Relaxed structures from a DFT study of the aqueous cleavage of the Ga-N bond of GaF2(H2O)-NHGa(OH)2(H2O) (a cluster model of GaN) by HF2⁻; 3 further explicit waters

They can include metastable forms and fragments. Learned potentials proposed many of the starting structures.

The reactants' complex (4 F, 2 Ga, 14 H, 1 N and 7 O atoms, charge -1, singlet), relaxed in B3LYP-D4 in a continuum of water:
28
pbc="F F F"
O -2.586 1.466 -0.606
Ga -1.051 1.205 0.384
O -0.749 2.374 1.748
O -1.138 -0.582 1.101
N 0.373 1.158 -0.986
Ga 2.139 0.495 -0.537
O 2.15 -1.198 0.223
F 3.182 0.416 -2.017
F 2.919 1.676 0.616
F 0.858 -1.171 2.433
F 1.248 -2.877 -1.153
O -1.349 -2.255 -0.872
O 1.554 1.326 3.026
O -2.275 -0.336 -2.615
H -3.393 1.405 -0.073
H 0.036 2.084 2.265
H -1.227 -1.283 0.367
H -0.331 -0.846 1.688
H 0.016 0.596 -1.769
H 1.683 -1.222 1.115
H 1.688 -2.079 -0.488
H 0.475 2.109 -1.359
H -1.646 -1.642 -1.588
H -0.419 -2.503 -1.08
H 2.148 1.529 2.278
H 1.312 0.377 2.878
H -3.108 -0.56 -3.055
H -2.509 0.339 -1.926

The products' complex (4 F, 2 Ga, 14 H, 1 N and 7 O atoms, charge -1, singlet), relaxed in B3LYP-D4 in a continuum of water:
28
pbc="F F F"
O -2.013 1.187 -2.11
Ga -1.319 0.738 -0.469
O -2.322 1.111 1.024
O -1.002 -1.138 -0.6
N 0.46 1.532 -0.148
Ga 1.576 -1.275 2.191
O -0.008 -2.012 1.639
F 2.835 -1.538 0.907
F 2.223 -1.946 3.741
F 1.467 0.539 2.427
F 0.463 -1.786 -2.424
O 2.361 -0.201 -1.477
O -0.441 0.09 -4.112
O -1.081 1.167 3.461
H -2.233 2.128 -2.173
H -3.22 0.749 0.974
H -0.619 -1.514 0.259
H -0.373 -1.44 -1.393
H 0.744 1.432 0.837
H 1.699 -0.813 -1.887
H -0.698 -1.943 2.318
H 0.496 2.527 -0.39
H 2.63 -0.661 -0.658
H 1.179 1.029 -0.71
H -0.063 -0.64 -3.568
H -1.02 0.559 -3.469
H -1.564 1.136 2.6
H -0.157 0.984 3.211

An intermediate (4 F, 2 Ga, 14 H, 1 N and 7 O atoms, charge -1, singlet), relaxed in B3LYP-D4 in a continuum of water:
28
pbc="F F F"
O 2.713 -0.306 -0.466
Ga 1.143 -0.604 0.451
O -0.133 -1.393 -0.752
O 1.175 -1.88 1.788
N 0.481 1.125 1.066
Ga -0.868 2.176 0.043
O -0.313 -0.021 -2.941
F -2.266 1.224 0.966
F -1.727 1.777 -1.564
F -1.388 3.785 0.775
F 0.554 2.998 -0.955
O 2.006 1.381 -2.507
O -2.395 -1.359 0.477
O -1.281 -2.479 2.725
H 3.143 -1.132 -0.736
H -0.21 -0.904 -1.645
H 1.779 -1.638 2.507
H -1.069 -1.419 -0.333
H 0.091 0.978 2.003
H -0.926 0.654 -2.569
H 0.563 0.445 -2.925
H 1.299 1.729 1.192
H 1.506 2.041 -1.97
H 2.36 0.757 -1.826
H -2.11 -1.794 1.318
H -2.421 -0.391 0.687
H -1.358 -3.444 2.771
H -0.349 -2.306 2.42

An intermediate (4 F, 2 Ga, 14 H, 1 N and 7 O atoms, charge -1, singlet), relaxed in B3LYP-D4 in a continuum of water:
28
pbc="F F F"
O -2.623 1.256 -1.222
Ga -1.308 1.061 0.061
O -1.648 1.947 1.618
O -1.378 -0.845 0.397
N 0.472 1.408 -0.7
Ga 2.051 0.405 -0.076
O 2.002 -1.221 1.047
F 3.725 0.943 -0.597
F 2.138 1.404 1.54
F -0.036 -1.493 2.399
F 1.931 -0.82 -1.561
O -1.881 -0.357 -3.343
O 0.297 0.971 3.428
O -0.344 -2.069 -1.682
H -2.723 2.178 -1.501
H -1.004 1.681 2.313
H -1.015 -1.392 -0.367
H -0.873 -1.134 1.238
H 0.399 1.286 -1.716
H 1.168 -1.343 1.653
H 2.05 -2.015 0.49
H 0.664 2.405 -0.551
H -2.178 0.253 -2.627
H -1.353 -1.029 -2.865
H 1.025 1.202 2.806
H 0.109 0.034 3.19
H -0.239 -3.032 -1.689
H 0.572 -1.682 -1.683

An intermediate (4 F, 2 Ga, 14 H, 1 N and 7 O atoms, charge -1, singlet), relaxed in B3LYP-D4 in a continuum of water:
28
pbc="F F F"
O -1.004 2.695 -1.199
Ga -1.629 0.7 -0.606
O -1.501 1.285 1.172
O -2.106 -1.225 0.048
N 0.024 0.044 -1.396
Ga 1.842 0.444 -0.518
O 2.041 -1.608 -0.077
F 3.506 0.752 0.31
F 1.522 2.333 -0.809
F -0.141 -2.612 0.746
F 2.694 0.118 -2.186
O 1.03 0.646 1.374
O -3.184 0.948 -1.572
O 0.766 -1.542 2.95
H -1.175 2.894 -2.133
H -3.734 0.151 -1.548
H -1.317 -1.799 0.356
H -2.749 -1.23 0.775
H -0.036 -0.966 -1.545
H 1.179 -2.055 0.204
H 2.351 -2.078 -0.867
H 0.111 0.442 -2.335
H 0.067 0.939 1.382
H 1.059 -0.152 1.964
H -1.579 2.249 1.221
H -0.008 2.692 -1.092
H 0.391 -2.056 2.186
H 1.58 -2.007 3.194

The products' complex (4 F, 2 Ga, 14 H, 1 N and 7 O atoms, charge -1, singlet), relaxed in B3LYP-D4 in a continuum of water:
28
pbc="F F F"
O -3.117 2.26 -1.712
Ga -1.77 1.409 -0.794
O -1.999 1.563 1.048
O -1.48 -0.364 -1.238
N -0.037 2.381 -1.003
Ga 1.17 -0.893 1.677
O -0.594 -1.539 0.865
F 1.97 -2.502 1.051
F 0.673 -1.627 3.334
F 2.782 -0.155 2.303
F 0.882 -0.851 -2.276
O 0.193 0.838 2.216
O 1.587 0.065 -0.098
O 1.209 -3.352 -1.407
H -3.215 1.901 -2.607
H -2.763 1.062 1.371
H -0.965 -1.063 0.032
H -0.656 -0.503 -1.772
H -0.03 3.274 -0.501
H -0.693 1.081 1.775
H -0.508 -2.473 0.615
H 0.195 2.577 -1.982
H 0.024 0.824 3.171
H 0.711 1.786 -0.614
H 2.54 0.241 -0.131
H 1.324 -0.354 -1.009
H 1.507 -3.123 -0.499
H 1.06 -2.464 -1.814

The reactants' complex (4 F, 2 Ga, 14 H, 1 N and 7 O atoms, charge -1, singlet), relaxed in B3LYP-D4 in a continuum of water:
28
pbc="F F F"
O -3.275 0.086 -0.714
Ga -1.996 0.689 0.448
O -2.613 1.58 1.932
O -1.146 -0.846 1.245
N -0.608 1.723 -0.5
Ga 1.068 0.869 -1.073
O 1.896 1.228 0.802
F 0.347 0.413 -2.769
F 2.411 1.898 -1.769
F 0.884 -0.25 2.569
F -0.45 -2.477 -0.532
O 2.671 -1.807 1.448
O -1.705 -1.339 -2.596
O 1.522 -0.991 -0.79
H -2.835 -0.399 -1.447
H -2.982 2.447 1.706
H -0.32 -0.628 1.808
H -0.884 -1.553 0.559
H -1.053 2.112 -1.338
H 1.897 2.162 1.063
H 1.477 0.701 1.563
H -0.373 2.527 0.092
H 3.555 -1.463 1.648
H 2.049 -1.282 2.017
H -1.006 -0.669 -2.769
H -1.308 -1.871 -1.865
H 0.717 -1.63 -0.76
H 2.061 -1.23 0.023
